First-principles data

Na5Te3 [I4/m, no. 87] was studied in r2SCAN+rVV10, where its mass density equals 3.73 g/cc, its formation energy ΔE_cp relative to the most competing phases equals 25 meV per atom and its cohesive energy per atom equals 2.66 eV per atom.